First-principles data

DFT-r2SCAN predicts that a metal with a share of the trapped electrons at an O vacancy holding one H (charge -1; with two electrons trapped on metals) in In-Ga-O in the amorphous phase (In:Ga at. ratio 1:5) (remark: such values missed their lab check; a learned potential made the glass; some sites may ionize in a larger cell; some sites aren't minima in HSE06; some sites include a lasting rearrangement of the glass; most sites are probably less stable than at charge +1) has a site-averaged magnitude of the ⁷¹Ga NMR quadrupolar coupling C_Q (42 such Ga sites) of 21.9 MHz, a ⁷¹Ga nuclear quadrupole coupling constant C_Q (smallest absolute value, 42 sites with Ga in that position) of 6.2 MHz, a maximum absolute ⁷¹Ga quadrupolar coupling constant C_Q among 42 sites where that atom is Ga of 41.8 MHz, a standard deviation (1σ) of the magnitude of the ⁷¹Ga quadrupolar coupling constant C_Q over 42 sites where that atom is Ga of 6.4 MHz, a mean ⁷¹Ga NQCC magnitude C_Q, averaged over the 25 sites bonded to 3 O of 23.0 MHz and a mean absolute value of the quadrupole coupling C_Q of ⁷¹Ga at the 9 sites bonded to 3 O atoms and 1 H atoms of 21.6 MHz.
HSE06 on r2SCAN geometries predicts that the nearest metal to an H on metal at an O vacancy holding one H (charge -1; with two electrons trapped on metals) in Ga-Zn-O in the amorphous phase (Ga:Zn at. ratio 1:5) (remark: such values missed their lab check; a learned potential made the glass; some sites may ionize in a larger cell; most sites are probably less stable than at charge +1) has a site-averaged magnitude of the ⁷¹Ga NMR quadrupolar coupling C_Q (4 such Ga sites) of 15.6 MHz, a ⁷¹Ga nuclear quadrupole coupling constant C_Q (smallest absolute value, 4 sites with Ga in that position) of 9.4 MHz, a maximum absolute ⁷¹Ga quadrupolar coupling constant C_Q among 4 sites where that atom is Ga of 22.8 MHz and a standard deviation (1σ) of the magnitude of the ⁷¹Ga quadrupolar coupling constant C_Q over 4 sites where that atom is Ga of 7.1 MHz.